(100)-oriented tetragonal Sc₄SiPS₂ surface (I4̄m2, #119), 7.9 Å thin film; HISS; vacuum work function: 3.38 eV
tetragonal WRu₅Si₄ (P4/mmm, #123), Ru_W⁰ center, cell size N_atoms = 40; GGA-PBEsol; density of states N(E) averaged over approximately EF ± 0.4 eV: 0.285 states/eV per atom
tetragonal Ru₂CoNiAl₄ (P4/mmm, #123); MS-PBEl; density of states N(E) averaged over approximately EF ± 0.4 eV: 0.248 states/eV per atom
(001)-oriented orthorhombic Ca₃VN₃ surface (Cmcm, #63), 7.5 Å thin film; HISS (remark: doubtful: it includes the strain energy of another functional's geometry); surface energy σ: 1.00 J/m²
chalcopyrite cadmium germanium arsenide, Na_Ge center, 1/8 substitution; GGA-PBEsol; energy of substitution: 1.99 eV
AlB₂N₃, O_N center in a sheet, x_O = 16.7%; HISS (remark: doubtful); electron affinity (EA): 2.42 eV
(110)-oriented tetragonal ZrPd₄Zn₅ surface (P4/mmm, #123), 8.7 Å thin film; GGA-PBEsol; density of states N(E) averaged over approximately EF ± 0.2 eV: 0.513 states/eV per atom
tetragonal U₂Pd₂Sn (P4/mbm, #127); PET-OMat-S (machine-learned potential); volume: 22.3 Å3/atom
AlB2-type zirconium diboride, Ru_Zr center, 1/8 substitution; HSE; energy of substitution: 4.31 eV
(112̄0)-oriented trigonal Fe₃Co₅ surface (P3m1, #156), 6.1 Å thin film; GGA-PBEsol; mean distance to the closest neighbouring atom: 2.365 Å; vertical distance between the film's topmost and bottommost nuclei: 5.230 Å; smallest interatomic separation: 2.337 Å
orthorhombic CdHg₂Te₃ (Pmm2, #25), Hgᵢ⁰ center, 24-atom cell, chemical potentials of the pure elements; r²SCAN; formation energy E_f: 1.38 eV
rhombohedral Mg₄Rh₂AuCu (R3̄m, #166), V_Rh⁰ center, cell size N_atoms = 32; r²SCAN; average outward movement of the atoms coordinating the defect site: -0.004 Å; displacement d_max of the most displaced host atom: 0.086 Å